Simulation summary

With HSE06, we obtain for the (110) surface of TiVRuSn [F-43m] (11.1 Å film) a net spin moment of 0.75 Bohr magnetons per atom.